Computed values

Task: estimate the transition-state theory on optB88-vdW//r2SCAN+rVV10 result for the reaction Hf(NMe2)4 → C8H23HfN4* + H* (by C-H scission; Hf(NMe2)4 = tetrakis(dimethylamido)hafnium) at a full inhibitor layer of methanesulfonic acid (bound by MeSO3H → CH3SO3* + ½ H2; 5.7 per nm²) on bare (0001) face of ruthenium (1.57 nm² supercell, gas pressure 10 Pa) (remark: not checked against measurements; a product has no bond to the surface, and might desorb; an inhibitor lifts off the surface, over an unknown barrier; includes a rearrangement of the surface; the inhibitors move aside, over an unknown barrier; with estimated vibrations).
Answer: log10 of the reverse rate constant in s⁻¹ (250 °C) -3.9

Task: estimate the transition-state theory on r2SCAN+rVV10 result for the reaction N-H* + MoO2Cl2 → N-MoOCl2(OH)* on TiN(111), with a full layer of NH in the places of the next N (0.93 nm² cell, gas at 10 Pa) (remark: this method missed its lab check on sticking probabilities).
Answer: log10 of the reverse rate constant in s⁻¹ (250 °C) 4.3

Q: What does transition-state theory on rev-vdW-DF2//r2SCAN+rVV10 give for the reaction OH* + Hacac → acac* + H2O (Hacac = acetylacetone (enol)) on amorphous WO3 with 4.1 OH/nm² (model of the native oxide on W) (1.46 nm² supercell, gas pressure 10 Pa) (remark: this method missed its lab check on sticking probabilities; one patch of a glass that a learned potential made; other bonds change too; with estimated vibrations)?
A: The log10 of the reverse rate constant in s⁻¹ (250 °C) is 10.3.

Task: estimate the transition-state theory on optB88-vdW//r2SCAN+rVV10 result for the reaction O-H* + hexyne → O-(hexyne·H)* (hexyne = 3-hexyne) on amorphous MoO3 with 4.1 × 10¹⁴ OH/cm² (model of Mo native oxide) (1.46 nm² supercell, gas pressure 10 Pa) (remark: r2SCAN+rVV10 missed its lab check on sticking probabilities; a structure isn't fully relaxed; one patch of a glass that a learned potential made).
Answer: log10 of the reverse rate constant in s⁻¹ (250 °C) -3.3

Q: What does transition-state theory on r2SCAN+rVV10 give for the reaction [C4H6O2]H* + RuO4 → [C4H6O2]ORuO2(OH)* at a full inhibitor layer of butanoic acid (bound by nPrCOOH → C4H7O2* + ½ H2; 6.1 per nm²) on bare (111) face of copper (1.48 nm² supercell, gas pressure 10 Pa) (remark: not checked against measurements; an unconfirmed saddle; with estimated vibrations)?
A: The log10 of the reverse rate constant in s⁻¹ (250 °C) is -7.2 and the log10 of the reaction probability per collision (250 °C) is -9.7.

Q: What does transition-state theory on rev-vdW-DF2//r2SCAN+rVV10 give for the reaction Mo(CO)6 → Mo(CO)5* + CO* at a full inhibitor layer of butanethiol (bound by BuSH → C4H9S* + ½ H2; 5.9 per nm²) on bare (110) face of molybdenum (1.54 nm² supercell, gas pressure 10 Pa) (remark: not checked against measurements; a higher saddle may lie on the way; from a constrained structure, not a true saddle; other bonds change too; the inhibitors move aside, over an unknown barrier; the top may be a constrained point on the way into the layer; with estimated vibrations)?
A: The log10 of the reverse rate constant in s⁻¹ (250 °C) is -7.2.

Q: What does transition-state theory on optB88-vdW//r2SCAN+rVV10 give for the reaction [C4H9S]* + HfCl4 → Cl* + [C4H9S]HfCl3 at a full inhibitor layer of butanethiol (bound by BuSH + OH* → C4H9S* + H2O; 5.2 per nm²) on amorphous InGaZnO4 with 6.9 OH per 100 Å² of surface (1.16 nm² supercell, gas pressure 10 Pa) (remark: not checked against measurements; from a constrained structure, not a true saddle; in the adsorbed product the ligand only bridges to the surface; one patch of a glass that a learned potential made; the slab has a lower form; with estimated vibrations)?
A: The log10 of the reverse rate constant in s⁻¹ (250 °C) is 6.1.

Task: estimate the transition-state theory on HSE06-D3(BJ)//r2SCAN+rVV10 result for the reaction [C6H5S]* + MoCl5 → Cl* + [C6H5S]MoCl4 at a full inhibitor layer of benzenethiol (bound by PhSH + OH* → C6H5S* + H2O; 2.7 per nm²) on amorphous Al2O3 with 7.2 OH per 100 Å² of surface (1.11 nm² supercell, gas pressure 10 Pa) (remark: not checked against measurements; a higher saddle may lie on the way; a lower path may exist; from a constrained structure, not a true saddle; in the adsorbed product the ligand only bridges to the surface; one patch of a glass that a learned potential made; the slab has a lower form; the top may be a constrained point on the way into the layer; with estimated vibrations).
Answer: log10 of the reverse rate constant in s⁻¹ (400 °C) 7.4

Q: What does transition-state theory on HSE06-D3(BJ)//r2SCAN+rVV10 give for the reaction aniline → NHPh* + H* (by N-H scission) on amorphous HfO2 with a surface F density of 6.7 nm⁻² (1.19 nm² supercell, gas pressure 10 Pa) (remark: r2SCAN+rVV10 missed its lab check on sticking probabilities; one patch of a glass that a learned potential made; the slab has a lower form; with estimated vibrations)?
A: The log10 of the reverse rate constant in s⁻¹ (250 °C) is 12.1.

Task: estimate the transition-state theory on optB88-vdW//r2SCAN+rVV10 result for the reaction MoCl5 → MoCl4* + Cl* at a full inhibitor layer of benzenethiol (bound by PhSH → C6H5* + S* + ½ H2; 2.0 per nm²), less one molecule per cell, on bare (110) face of tungsten (1.48 nm² supercell, gas pressure 10 Pa) (remark: not checked against measurements; from a constrained structure, not a true saddle; with estimated vibrations).
Answer: log10 of the reverse rate constant in s⁻¹ (400 °C) 8.0 and log10 of the reaction probability per collision (400 °C) 0.0

Task: estimate the transition-state theory on ωB97M-V//r2SCAN+rVV10 result for the reaction Ru(tmm)(CO)3 → Ru(tmm)(CO)2* + CO (Ru(tmm)(CO)3 = tricarbonyl(trimethylenemethane)ruthenium) at a full inhibitor layer of methanesulfonic acid (bound by MeSO3H + OH* → CH3SO3* + H2O; 3.4 per nm²), less one molecule per cell, on amorphous SiO2 with 4.1 OH per 100 Å² of surface (1.45 nm² supercell, gas pressure 10 Pa) (remark: not checked against measurements; a product has no bond to the surface, and might desorb; one patch of a glass that a learned potential made; the slab has a lower form; with estimated vibrations).
Answer: log10 of the reverse rate constant in s⁻¹ (250 °C) 10.8, Arrhenius activation energy of desorption of the gaseous product (250 °C) 0.29 eV and log10 of the rate constant of desorption of the gaseous product in s⁻¹ (250 °C) 12.4

Task: estimate the transition-state theory on rev-vdW-DF2//r2SCAN+rVV10 result for the reaction O-H* + AlMe2(OiPr) → O-AlMe2* + iPrOH (AlMe2(OiPr) = isopropoxodimethylaluminium) on native copper oxide modeled as Cu2O(100) with 5.6 bridging OH nm⁻² (1.43 nm² supercell, gas pressure 10 Pa) (remark: this method missed its lab check on sticking probabilities).
Answer: log10 of the reverse rate constant in s⁻¹ (250 °C) 6.8 and log10 of the reaction probability per collision (250 °C) 0.0

Task: estimate the transition-state theory on optB88-vdW//r2SCAN+rVV10 result for the reaction N-H* + MoCl5 → N-MoCl4* + HCl at a full inhibitor layer of acetic acid (bound by AcOH + NH2* → C2H3O2* + NH3; 4.3 per nm²) on NH2/NH-terminated amorphous Si3N4 (4.3 NH2/nm², 4.3 NH/nm²) (1.16 nm² supercell, gas pressure 10 Pa) (remark: not checked against measurements; a higher saddle may lie on the way; from a constrained structure, not a true saddle; its edge-sharing tetrahedra may be unusually reactive; one patch of a glass that a learned potential made; the by-product is still bonded; the slab has a lower form; with estimated vibrations).
Answer: log10 of the reverse rate constant in s⁻¹ (400 °C) 9.0

Task: estimate the transition-state theory on rev-vdW-DF2//r2SCAN+rVV10 result for the reaction MoO2Cl2 → MoO2Cl* + Cl* on (0001) surface of wurtzite CoO bearing 5.7 bridging OH groups per square nanometre, representing cobalt native oxide (1.40 nm² supercell, gas pressure 10 Pa) (remark: this method missed its lab check on sticking probabilities; other bonds change too; this method nearly closes the oxide's gap).
Answer: log10 of the reverse rate constant in s⁻¹ (250 °C) 6.0

Task: estimate the transition-state theory on rev-vdW-DF2//r2SCAN+rVV10 result for the reaction Ru(tmm)(CO)3 → C7H5O3Ru* + H* (by C-H scission; Ru(tmm)(CO)3 = tricarbonyl(trimethylenemethane)ruthenium) at a full inhibitor layer of (dimethylamino)trimethylsilane (bound by SiMe3(NMe2) → SiC5H14N* + ½ H2; 2.0 per nm²), less one molecule per cell, on bare Co(0001) (1.47 nm² cell, gas at 10 Pa) (remark: not checked against measurements; an unconfirmed saddle; no path to this product was searched; with estimated vibrations).
Answer: log10 of the reverse rate constant in s⁻¹ (250 °C) 9.2

Q: What does transition-state theory on rev-vdW-DF2//r2SCAN+rVV10 give for the reaction O-H* + Hf(NMe2)4 → O-Hf(NMe2)3* + HNMe2 (Hf(NMe2)4 = tetrakis(dimethylamido)hafnium) at a full inhibitor layer of trimethoxy(propyl)silane (bound by Si(nPr)(OMe)3 + H* → SiC5H13O2* + CH4O; 1.6 per nm²), less one molecule per cell, on amorphous Ta2O5 with 4.7 OH per 100 Å² of surface (1.27 nm² supercell, gas pressure 10 Pa) (remark: not checked against measurements; a higher saddle may lie on the way; an unconfirmed saddle; one patch of a glass that a learned potential made; the slab has a lower form; with estimated vibrations)?
A: The log10 of the reverse rate constant in s⁻¹ (250 °C) is 0.0 and the log10 of the reaction probability per collision (250 °C) is -2.5.